{"compound": "Sr2Bi2O4Te", "space_group": "I41/amd, no. 141", "method": "r2SCAN+rVV10", "formation energy [eV atom⁻¹]": -1.91}
{"compound": "Ca2CrOsO6", "space_group": "P21/c", "system": "transition: Curie", "method": "r2SCAN linear response, Monte Carlo", "linear-response Curie temperature TC [K]": 388}
{"compound": "low-temperature orthorhombic sodium cyanide", "space_group": "Pmmn, no. 59", "method": "GGA-PBE", "density [g/cc]": 1.63, "energy relative to the most stable decomposition products [meV per atom]": 193, "cohesion energy [eV atom⁻¹]": 4.92, "experiment": "NaCN (Fm-3m): density = 1.6 g/cm³ (298 K)"}
{"compound": "cesium beryllium borate fluoride", "space_group": "R32, no. 155", "method": "r2SCAN+rVV10", "density [g/cc]": 3.43, "energy relative to the most stable decomposition products [meV per atom]": -24, "cohesion energy [eV atom⁻¹]": 5.87}
{"compound": "CaFeO(BO3)", "space_group": "Pm, no. 6", "method": "r2SCAN meta-GGA", "average volume per atom [A^3/atom]": 11.2}
{"compound": "TlGdSe2", "space_group": "R-3m, no. 166", "method": "r2SCAN+rVV10", "average volume per atom [A^3/atom]": 29.1}
{"compound": "ZnSn2Cl6", "space_group": "C2, no. 5", "method": "r2SCAN+rVV10", "formation energy [eV atom⁻¹]": -1.22}
{"compound": "BaAl2Se2S2", "space_group": "Fddd", "method": "HSE06 hybrid DFT", "average volume per atom [A^3/atom]": 27.2}
{"compound": "Rb2Al2Sb2O7", "space_group": "P-3m1, no. 164", "method": "r2SCAN meta-GGA", "formation energy [eV atom⁻¹]": -2.33}
{"compound": "Pd6InPb", "space_group": "Fm-3m, no. 225", "method": "r2SCAN meta-GGA", "net spin moment [μB/atom]": 0.00}
{"compound": "AgGaP2Se6", "space_group": "P-31c", "method": "r2SCAN+rVV10", "net spin moment [μB/atom]": 0.00}
{"compound": "MgSiF6", "space_group": "I4/m", "method": "r2SCAN meta-GGA", "net spin moment [μB/atom]": 0.00}